Calculated properties

## Si–F bond breaking by H₃PO₄-assisted water attack on the Si(OSiH₃)₃–F cluster model of fluorinated SiO₂ in aqueous media, 3 additional explicit H₂O, etchant at 1 mol L⁻¹, associative reaction path
ωB97M-V/SMD//B3LYP-D4 results
remark: this method missed its lab check; a structure keeps a stray imaginary mode
electronic energy of the addition intermediate Int2 relative to the separated-reactant asymptote: -12.5 kJ mol⁻¹